{"compound": "C12H12CuN2O2S", "space_group": "P-1", "method": "r²SCAN+rVV10", "electrons per atom (filled shells, N 2p)": 3.7, "band centre from the valence band top (filled shells, N 2p) [eV]": -4.61, "electrons per atom (filled shells, H 1s)": 0.7, "band centre from the valence band top (filled shells, H 1s) [eV]": -6.10, "electrons per atom (filled shells, Cu 3d)": 9.3, "band centre from the valence band top (filled shells, Cu 3d) [eV]": -2.04}